First-principles data

1. non-crystalline InGaZnO4, O atom (bonded to 1 In and 2 Ga; 3.62 Å from the defect) at interstitial H (charge -1; as H on metal; nearest metals Ga at 1.6 Å, Zn at 2.9 Å, Ga at 3.2 Å, In at 3.2 Å and Ga at 3.3 Å): DFT (r2SCAN) (remark: such values missed their lab check; a learned potential made the glass; usually not the lowest form at this charge) ¹⁷O C_Q 4.78 MHz, asymmetry ηQ of the quadrupole coupling tensor 0.16